When the etch step (*N)SiF3 + HF(g) → *NH + SiF4(g) (HF breaking the last Si-N back bond; once the site has reacted with 2 HF) on OH/NH-terminated β-Si3N4(0001) (6.0 OH/nm², 6.0 NH/nm²) (lateral cell size: 1.50 nm²) is calculated with r²SCAN+rVV10 (remark: the reference surface relaxed to a lower form; the surface is metastable, as it has a lower form), the length of the newly formed N–H bond in the product is 1.02 Å.
We ran LAK on F on O's site in a stack of amorphous HfO2 and amorphous SiO2 between TiN(001) electrodes with 1.7 more O per nm² (2.1 Å from the outer electrode plane, interface 1 (a-HfO2), nearest neighbours 2 Hf + 1 Ti, 8.6×10¹³ per cm²) (remark: one site in one model; only its sign was checked against measurements) and found that its electron barrier shift (positive for an increase in effective work function) is -0.17 eV.